DFT results

formula; space group; system; functional; remark; result; experiment
VOSe; P21/c; -; r2SCAN+rVV10; the magnetic order is undecided; total magnetic moment per atom 0.33 μ_B/atom; -
molybdenum germanide Mo9Ge; C2/m; -; PBEsol; -; volume 15.2 A^3/atom; -
manganese carbide Mn2C; Pnnm; double counting: fixed, bands: r2scan, kelvin: 600; r2SCAN+DMFT at 600 K with a fixed double counting, paramagnetic; -; "energy gap from paramagnetic DMFT 0.0 eV; long-lived local magnetic moment (DMFT) 1.68 Bohr magnetons; DMFT instantaneous local magnetic moment 2.53 Bohr magnetons"; -
Mn-Co compound Mn3Co; P42/mnm; (221) face; r2SCAN; -; work function Φ 4.51 eV; -
TeS; P3221; no spin; r2SCAN+rVV10; -; ΔEf 0.05 eV atom⁻¹; -
yttrium manganese phosphide Y2Mn3P4; Cmc21; -; r2SCAN+rVV10; -; ΔEf -1.09 eV atom⁻¹; -
zirconium tungsten carbide ZrWC2; R-3m; -; r2SCAN; -; total magnetic moment per atom 0.00 μ_B/atom; -
Ca3(O3)(SeO3)3; P1; -; r2SCAN; -; "density 3.28 g/cm^3; energy above the convex hull of competing phases 256 meV/atom; atomization energy per atom 4.22 eV atom⁻¹"; Ca3(O3)(SeO3)3 (tetragonal, I41/a): density 3.93 g/cm³
bismuth gallium tin telluride Bi2GaSnTe6; P-1; -; r2SCAN+rVV10; -; "density 6.74 g/cm^3; energy above the convex hull of competing phases 41 meV/atom; atomization energy per atom 2.91 eV atom⁻¹"; -
iron aluminum silicide Fe2Al2Si3; P1; -; r2SCAN; -; calculated minimum vertical gap between the valence and conduction bands 0.47 eV; -
CaAuSb; P63mc; -; r2SCAN+rVV10; -; total magnetic moment per atom 0.00 μ_B/atom; -
mercury rhenium chloride HgReCl6; R3; (10-17) face; r2SCAN+rVV10; may be polar; surface energy γ 0.23 J m⁻²; -